{"formula": "Pd6Ba3P3SbAs2", "sg": "Cm", "xc": "LAK", "calculated VBM–CBM gap [eV]": 0.00}
{"formula": "TlIn", "sg": "R-3m", "case": "(11-20) surface, 7.0 Å film", "xc": "revPBE", "workfunction [eV]": 3.28}